Simulation summary

Crystal & Space group & System & Method & Remark & Result \\
\hline
AgAuGa2Te2Se2 & C2 & - & HSE & - & calculated smallest direct gap 0.84 eV; calculated band gap with SOC 0.68 eV \\
orthorhombic Pt$_2$Cu$_7$ & Cmcm, #63 & - & r²SCAN & - & average volume per atom 12.4 Å^3/atom \\
rhombohedral Sr$_2$Zr$_7$O$_{16}$(11$\bar{2}$3) surface & R$\bar{3}$, #148 & - & r²SCAN & - & ionization energy 6.53 eV \\
tetragonal ZnBe$_3$O$_4$ & I$\bar{4}$2m, #121 & Li$_{i}$ defect & r²SCAN & with one Be atom pushed out of its site & effective volume of one added lithium atom 15.9 Å3 \\
tetragonal CrGeSbO$_6$(110) surface & P4$_2$nm, #102 & - & HSE06, as a correction to r²SCAN+U+rVV10 & - & IP_HSE06 8.78 eV; hybrid-functional (HSE06) electron affinity at the most stable facet 4.98 eV \\
tetragonal Rb$_2$MgZnF$_6$(110) surface & P4/mmm, #123 & - & r²SCAN & from the mean of two faces 2.0 eV apart; about 0.7 eV more on a face of like energy & electron affinity χ from a semilocal functional 0.72 eV; ionisation potential from a semi-local functional 6.71 eV \\
Zr7Nb(P2O7)8 & P-1 & - & PBE0 & - & D$_{calc}$ 2.93 g cm⁻³; energy above the lowest-energy combination of other phases 9 meV/atom \\
tetragonal SrHgIn$_3$ & I4mm, #107 & - & r²SCAN+rVV10 & - & enthalpy of formation -0.44 eV/atom \\
tetragonal Mg$_4$Te$_3$Se & P$\bar{4}$m2, #115 & - & HSE & - & calculated smallest direct gap 3.05 eV; calculated band gap with SOC 2.77 eV \\
monoclinic As$_2$O$_3$ & P2$_1$, #4 & scheme: MBD-FI, parts: layers & HSE06+MBD-FI (on r²SCAN+D4's structures) & - & E$_{exf}$ (HSE06+MBD-FI) 11.22 meV/Å² \\
monoclinic Y$_8$As$_4$S$_3$(010) surface & C2/m, #12 & - & r²SCAN+rVV10 & - & γ$_{surf}$ 0.87 J/m^2 \\
orthorhombic Sn$_2$(BF$_4$)F$_3$ & Pnma, #62 & - & DD-RSH-CAM with spin-orbit coupling & - & calculated DD-RSH-CAM minimum direct gap minus fundamental gap 0.02 eV \\